Within PBEsol, Al substituting for Si at the Σ9 (221)[1-10] symmetric tilt grain boundary in fluorite CoSi2 (one solute atom per 1.27 nm²) (remark: not checked against measurements) is found to have a segregation energy from a substitutional site in bulk CoSi2 (negative if bound) (most stable site) of -0.36 eV. Within optB88-vdW//rev-vdW-DF2, PF adsorbed on Mo/N-terminated β-Mo2N(001) (remark: the same calculation in rev-vdW-DF2 missed its lab check; some starts fell apart, so it may be short-lived) is found to have a formation energy (against HF(g), PH3(g) and H2(g)) of -2.73 eV. Within rev-vdW-DF2 on r2SCAN+rVV10 geometries, the reaction Si-Si + H2O → Si-OH + H-Si of one molecule with one Si-Si bond in non-crystalline SiOₓ of composition x = 1.5 (Si44O66 cell) (lowest located in a site search for this bond type) (remark: the same calculation in r2SCAN+rVV10 missed its lab check on reaction energies; the glass is a bond-switching model) is found to have a reaction energy (from the free gas and the empty glass, negative if favourable) of -1.26 eV. amorphous gallium zinc oxide (Ga:Zn = 1:1 in atomic ratio) with interstitial oxygen (incorporated as peroxide when the defect charge is 0, one O forming bonds of 1.96 and 1.98 Å to Zn, the other of 1.91 Å to Ga and 2.17 Å to Zn) was studied in DD-PBE0 (remark: a learned potential made the glass; not checked against measurements, and a related check on crystals missed; one site in one model), where its transition level below conduction band (0/-2) equals 1.83 eV and its transition level above valence band (0/-2) equals 2.60 eV.